BEEF-vdW on rev-vdW-DF2 geometries predicts that an ordered monolayer of the thiol C2H6S (R-SH → RS* + ½ H2, R = ethyl) on bare Co(0001) (5.44 molecules per nm², 2 per cell) (remark: not checked against measurements; uncertain by about 0.2 μB) has a spin moment change Δms of the FM slab on coating of -0.4 μB per molecule.